FeAgCuO4 (C2/c), Pb substituting for Ag, 1 in 4 by v2-sregTM → density of electronic states g(E) within roughly 0.4 eV on either side of the Fermi level 0.407 states/eV per atom, spin polarization near E_F -53.88 %, total spin magnetic moment of the cell 6.625 μ_B, maximum local spin moment 1.834 μ_B
Pt2CuGa (I4/mmm), neutral Cu-on-Pt antisite, 32-atom cell by TM → density of electronic states g(E) within roughly 0.4 eV on either side of the Fermi level 0.263 states/eV per atom
CrGaAl2 (No. 139) by hybrid DFT (HSE06) → density of electronic states g(E) within roughly 0.4 eV on either side of the Fermi level 0.221 states/eV per atom, maximum local spin moment 3.301 μ_B
RuO2 (P42/mnm), P substituting for Ru, 1 in 8 by r2SCAN-L → density of electronic states g(E) within roughly 0.4 eV on either side of the Fermi level 0.630 states/eV per atom
Nb3Mo3CN5 (No. 156), neutral N vacancy (site 5 of 5), 48-atom cell by hybrid DFT (HSE06) → density of electronic states g(E) within roughly 0.4 eV on either side of the Fermi level 0.397 states/eV per atom
ScHfN2 (No. 194) by DFT (r2SCAN) → density of electronic states g(E) within roughly 0.4 eV on either side of the Fermi level 0.268 states/eV per atom
MnAu12Cu3 (No. 123) by DFT (r2SCAN) (remark: doubtful) → density of electronic states g(E) within roughly 0.4 eV on either side of the Fermi level 0.321 states/eV per atom
HfPd2Ag (No. 123), Ta at the Hf position, 1 in 8 by r2SCAN+SOC → density of electronic states g(E) within roughly 0.4 eV on either side of the Fermi level 0.384 states/eV per atom
PbRu2ZrO6 (No. 146), Ag at the Pb position, 1 in 4 by DFT (r2SCAN) → density of electronic states g(E) within roughly 0.4 eV on either side of the Fermi level 0.392 states/eV per atom, spin polarization near E_F -77.93 %, total spin magnetic moment of the cell 9 μ_B, maximum local spin moment 0.786 μ_B
FeZn2Ga6 (P-62m) by DFT (r2SCAN) → density of electronic states g(E) within roughly 0.4 eV on either side of the Fermi level 0.519 states/eV per atom
NbW2Mo5 (No. 139) by DFT (PBEsol) → density of electronic states g(E) within roughly 0.4 eV on either side of the Fermi level 0.494 states/eV per atom
Hf2Rh (No. 227), neutral Hf-on-Rh antisite defect, 24-atom cell by DFT (r2SCAN) → density of electronic states g(E) within roughly 0.4 eV on either side of the Fermi level 0.794 states/eV per atom